Compound; Symmetry; Theory; Vacuum work function [eV]
(41-50) IrBiTe₆ surface; R-3; r²SCAN; 5.1
(211) Mo₂Si surface; I4/mcm; r²SCAN; 4.5
(01-13) Na₅K₂F surface; P-3m1; r²SCAN; 2.5
(01-12) MoSc₂C₂Se surface; P-3m1; r²SCAN; 3.8